- ThPt5Al (P4/mmm): r2SCAN meta-GGA formation energy -1.01 eV/atom
- ordered Hg₀.₂₅Zn₀.₇₅S (No. 121): r2SCAN meta-GGA formation energy -0.78 eV/atom
- Tl₃CuBr₆ (No. 14): r²SCAN+U+rVV10 formation energy -0.73 eV/atom
- TlAuS₂ (No. 84): HSE06+D3 formation energy 0.01 eV/atom
- Cr3Nb9S16 (P-6): r2SCAN meta-GGA formation energy -1.16 eV/atom
- BaSc6Te8 (P2/m): r2SCAN meta-GGA formation energy -1.44 eV/atom
- Ni₁₁CuB₁₂ (No. 8): r2SCAN meta-GGA formation energy -0.19 eV/atom
- NaBa₃TaO₆ (No. 167): r2SCAN meta-GGA formation energy -2.99 eV/atom
- Li₈Ba₃Ca₃Si₄N₁₂ (No. 3): r2SCAN meta-GGA formation energy -1.05 eV/atom
- SrTi₂O₅ (No. 63): r2SCAN meta-GGA formation energy -3.28 eV/atom
- ScMg2 (P4/nmm): r2SCAN meta-GGA formation energy -0.03 eV/atom
- Rb₄Sc₃O₆ (No. 189): r²SCAN+rVV10 formation energy -2.72 eV/atom